Calculated properties

- tetragonal aluminum monoxycarbide (Al2CO) (space group P-4m2), under biaxial strain of +3% in the (001) plane: DFT-r2SCAN volume 11.2 Å³ per atom